Computed values

one HF molecule on free-standing graphene with a six-atom hole (one ring) whose 6 rim atoms each carry one H, at the transition state for passing through | r2SCAN+rVV10 | perpendicular distance d of the centre of mass from the sheet's central plane 0.35 Å | in-plane c.m. offset from the middle of the defect 0.04 Å | acute angle between the line from the molecule's F to its H and the sheet's normal 49 degrees | sum of the net atomic Bader charges in the molecule -0.02 e | min. r(F_mol···H_sheet) 1.92 Å | shortest distance from the molecule's H to the sheet's H 1.75 Å
free-standing porous h-BN monolayer (one six-atom ring missing, 6 edge atoms capped with one H each) interacting with a single O2 molecule, in its physisorption well | r2SCAN+rVV10 (remark: the molecule can also react with the sheet) | perpendicular distance d of the centre of mass from the sheet's central plane 2.45 Å | in-plane c.m. offset from the middle of the defect 0.69 Å | acute angle between the molecule's axis and the sheet's normal 81 degrees | sum of the net atomic Bader charges in the molecule -0.01 e | min. r(O_mol···B_sheet) 3.20 Å | min. r(O_mol···H_sheet) 2.89 Å
lone Cl2 molecule on a substrate-free, pristine SiO2 sheet with the hexagonal bilayer structure, in its well within the opening | r2SCAN+rVV10 | perpendicular distance d of the centre of mass from the sheet's central plane 0.00 Å | acute angle between the molecule's axis and the sheet's normal 0 degrees | sum of the net atomic Bader charges in the molecule -0.01 e | min. r(Cl_mol···O_sheet) 2.92 Å | min. r(Cl_mol···Si_sheet) 3.12 Å | Cl-Cl bond length in the molecule 1.934 Å